First-principles data

Task: estimate the HSE06 result for GeBiSbTe4 [P21/m] (remark: doubtful: it includes the strain energy of another functional's geometry).
Answer: ΔE_mix vs. R-3m GeBi2Te4 and R-3m GeSb2Te4 -0.922 meV/atom